DFT results

Crystal & Case & Theory & Remark & Ir 4f7/2 binding energy (referenced to the Fermi level, calibrated to one measured line) [eV] & Ir 4f7/2 core-level shift with respect to the substrate line [eV] \\
\hline
bare Ir(111) surface & surface Ir atom (bonded to 9 Ir, and to C of the adsorbate; 0.1 Å above the adsorbate-free surface's top heavy atom) beside intact adsorbed RuCp2, adsorbate coverage of 0.98 per nm² & RPBE ΔSCF on r2SCAN+rVV10 geometries & its lab check passed, but had no case like this; partly dissociated, with a bond stretched by over 18%; at best metastable, as a reacted form is lower & 60.51 & -0.30 \\